Calculated properties

Crystal; Case; Method; Remark; Areal density of contacts from the film's Zr to the electrode's Ru [per nm²]; Shortest length of contacts from the film's Zr to the electrode's Ru [Å]; Mean length of contacts from the film's Zr to the electrode's Ru [Å]
ferroelectric Pca2_1 Hf0.5Zr0.5O2(001) film sandwiched between O-terminated RuO2(100) electrodes under short-circuit conditions; 10 cation planes thick, ordered alloy, rutile RuO2 strained to fit the film, abrupt single-domain model, polarization counted from cubic fluorite, at the interface that the polarization points toward; r2SCAN+rVV10; "not checked against measurements; the film reconstructed here"; 7.6; 2.96; 3.23